| Compound | Symmetry | System | Functional | Calculated minimum direct band gap [eV] | expt. |
|---|---|---|---|---|---|
| Zn5HgTe6 | P3m1 | - | AM05 | 0.703 | - |
| zinc-blende ZnS | - | -1.6% uniaxial deformation along [110] | HSE06@PBE | 3.096 | unstrained ZnS (β, zincblende, F-43m): band gap = 3.84 eV |
| sodium lithium fluoride (NaLi2F3) | I4/mmm | +2% uniaxial deformation along [001] | HSE06@PBE | 9.428 | - |
| indium gallium aluminum nitride (InGa3Al2N6) | Cm | - | HSE06@PBE | 2.853 | - |